First-principles data

compound, symmetry, theory, volume-normalized absorption cross section of a small nanosphere in water (400–700 nm) [μm²/μm³], volume-normalized absorption cross section of a small nanosphere in water (700–1350 nm) [μm²/μm³]
Ba-Ca-Y-Au compound BaCa₂YAu₄, R3̄m, r2SCAN, 33, 6.9
Y2NbRu5Si2, P4/mbm, r2SCAN, 8.2, 3.5
La5PdGe2, Pbam, r2SCAN, 18, 5.5
Y-Sc-Au compound YScAu₆, Pmm2, r2SCAN, 23, 5.4
ScZrCu2, P4/mmm, r2SCAN, 23, 6.9
La3AgIn2, P4/mmm, r2SCAN, 20, 4.9
La-Co-Ga compound LaCo₃Ga₂, P6/mmm, r2SCAN, 15, 4.4
CaCu2Ge2, P4/nmm, r2SCAN, 28, 4.4
scandium osmium telluride Sc₆OsTe₂, P6̄2m, r2SCAN, 18, 5.7
SrRu2Ge2B, P4/mmm, r2SCAN, 13, 5.4
HfVMo, Imma, r2SCAN, 9.5, 3.4
La2Ni4AgSb3, P-4m2, r2SCAN, 19, 7.2
Fe-Rh-Pt compound FeRhPt₆, P4/mmm, r2SCAN, 10, 2.9
La3Mg2Pd3, P63/mcm, r2SCAN, 23, 5.9
Ca-Pd-In compound Ca₃Pd₂In₉, Immm, r2SCAN, 14, 4.0
SrMgAl2Sn, Imm2, r2SCAN, 10, 5.3
Hf-Pt-Zn compound Hf₂PtZn, Amm2, r2SCAN, 19, 5.2
Hf-Zr-Au compound HfZr₂Au, P4/mmm, r2SCAN, 16, 3.8
Hf-Ni-Cu-In compound HfNiCuIn, F4̄3m, r2SCAN, 15, 5.2
Zr4GaC2P, P-6m2, r2SCAN, 14, 5.8
Ba-Pd-Zn-Al compound Ba₂PdZn₆Al, R3̄m, r2SCAN, 19, 4.6
Sr-Au-Zn-Sn compound Sr₂Au₃Zn₄Sn, P4̄m2, r2SCAN, 21, 4.7
MgPt3B, C2, r2SCAN, 15, 4.7
Zr-Cu-Al compound ZrCuAl₂, R3̄m, r2SCAN, 12, 4.2